Calculations on the etch step H(g) → H (on the site's own Si), with the surface's Si-Ge parted (the first reaction of H• near the Si-Ge back bond of (*Ge)(*GeCl)(*Si)SiCl) on Si0.5Ge0.5(100)-(2×1), with one Cl on each dimer atom (1.22 nm² cell) with r2SCAN+rVV10 (remark: one random arrangement of the alloy) yield a length of the new Si-H bond in the product of 1.48 Å.